Calculated properties

Q: What does r2SCAN give for tetragonal CsCu4S3 in P4/mmm, No. 123?
A: The heat of formation is -0.53 eV per atom.

Task: estimate the r2SCAN result for monoclinic In2AlAs3 in Cc, No. 9.
Answer: heat of formation -0.46 eV per atom

Task: estimate the r2SCAN result for tetragonal Th3AlC3 in P4/mmm, No. 123.
Answer: B0 134 GPa

Q: What does r2SCAN give for monoclinic SrGa2O4 in C2, No. 5?
A: The net spin moment is 0.00 μB/atom.

Q: What does HSE06 give for orthorhombic HgZn3Se4 in Pmn21, No. 31?
A: The theoretical band-gap energy is 1.61 eV.

Task: estimate the r²SCAN with spin-orbit coupling in second variation result for hexagonal Fe5Si3 in P63/mcm, No. 193.
Answer: orbital magnetic moment of the most magnetic atom (r2SCAN) 0.052 μB

Task: estimate the r²SCAN+rVV10 result for Al11O15N in P1.
Answer: atomic volume 9.1 Å3/atom

Q: What does r2SCAN give for ErPdCu4 in F-43m?
A: The heat of formation is -0.39 eV per atom.

Task: estimate the r2SCAN result for hexagonal ZnTi3N2 in P63/mmc, No. 194.
Answer: mass density 5.53 g/cc, E_compound − E_competing phases 43 meV/atom, cohesive energy 5.59 eV per atom and Fermi-level density of states 0.38 per eV per atom

Task: estimate the r²SCAN+U+rVV10 result for hexagonal BaCoSiO4 in P63, No. 173.
Answer: theoretical minimum direct band gap 3.55 eV

Q: What does r2SCAN give for monoclinic GeMoO4(31-1) in C2/m, No. 12?
A: The surface energy per unit area is 1.10 J/m².

Task: estimate the HSEsol result for cubic Cu5FeO8 in F-43m, No. 216.
Answer: site magnetic moment (max.) 3.75 μB, magnetization 0.26 T and energy by which FM order is favored over the best competing order -76 meV per magnetic atom

Q: What does r²SCAN+rVV10 give for tetragonal LiHg2GaS4 in I-4, No. 82?
A: The B0 is 55 GPa.

Task: estimate the r2SCAN result for tetragonal Ni2B(101) in I4/mcm, No. 140 (spin-restricted).
Answer: workfunction 4.89 eV

Task: estimate the r2SCAN result for rhombohedral Sc2SnSb in R-3m, No. 166.
Answer: mass density 5.39 g/cc, E_compound − E_competing phases 124 meV/atom, cohesive energy 4.25 eV per atom and Fermi-level density of states 0.448 per eV per atom

Task: estimate the r2SCAN result for Sr2Au3Ga5 in Ibam.
Answer: theoretical band-gap energy 0.00 eV

Q: What does r2SCAN give for rhombohedral Zr2MnFe3(11-26) in R-3m, No. 166?
A: The workfunction is 3.67 eV.

Task: estimate the r²SCAN+U result for trigonal NaMnCrF6 in P321, No. 150.
Answer: rigidity modulus 22 GPa and Young's modulus 59 GPa

Task: estimate the r2SCAN result for the (102) surface of V3Ru4Si in P4/mmm.
Answer: surface energy per unit area 2.69 J/m²

Q: What does AFQMC on the volume (against r²SCAN) give for tetragonal Ag2InBO4 in I-4, No. 82?
A: The AFQMC volume correction is -0.6 %.

Task: estimate the r²SCAN+rVV10 result for tetragonal AgIn3P2Se2 in P-4m2, No. 115.
Answer: heat of formation -0.42 eV per atom

Q: What does AFQMC on the volume (with the RPA's size correction) give for MgAl2SiN4 in I-42m?
A: The AFQMC bulk modulus is 194.7 GPa, the AFQMC atomic volume is 10.58 Å3/atom and the AFQMC volume correction is 0.9 %.

Q: What does r2SCAN give for monoclinic VFe3Si2 in C2/m, No. 12?
A: The site magnetic moment (max.) is 0.96 μB, the magnetization is 0.00 T and the Fermi-level spin polarization magnitude is 0.00 %.

Task: estimate the r2SCAN result for tetragonal LaAu3In4 in P4/mmm, No. 123.
Answer: heat of formation -0.55 eV per atom

Task: estimate the diffusion Monte Carlo on cohesion (with LDA's fixed nodes) result for CsSrPO4 in P21/m.
Answer: atomisation energy per atom calculated with diffusion QMC 5.26 eV per atom

Q: What does r²SCAN+U give for orthorhombic BaGd2NiO5(011) in Immm, No. 71?
A: The surface energy per unit area is 1.07 J/m².

Task: estimate the r²SCAN+rVV10 result for the (110) surface of Cd2Sn2As3P in C2.
Answer: surface energy per unit area 0.81 J/m²

Task: estimate the r2SCAN result for orthorhombic AlOF in Pnma, No. 62.
Answer: rigidity modulus 65 GPa and Young's modulus 160 GPa

Q: What does r2SCAN give for monoclinic SrLaZnRuO6 in Pc, No. 7?
A: The site magnetic moment (max.) is 1.55 μB, the magnetization is 0.00 T and the energy by which FM order is favored over the best competing order is -17 meV per magnetic atom.

Q: What does r2SCAN give for hexagonal TcIr in P-6m2, No. 187?
A: The atomic volume is 14.1 Å3/atom.

Task: estimate the r2SCAN result for hexagonal Ni3CdGe2 in P6/mmm, No. 191.
Answer: theoretical band-gap energy 0.00 eV

Q: What does r2SCAN give for Sc2O2S in P63/mmc?
A: The mass density is 3.78 g/cc, the E_compound − E_competing phases is -34 meV/atom and the cohesive energy is 6.68 eV per atom.